{"formula": "Ti3Mo2Ga", "sg": "P4/mmm", "xc": "r²SCAN", "heat of formation [eV atom⁻¹]": -0.27}
{"formula": "Pt2CuAu", "sg": "No. 12", "xc": "r²SCAN", "heat of formation [eV atom⁻¹]": -0.09}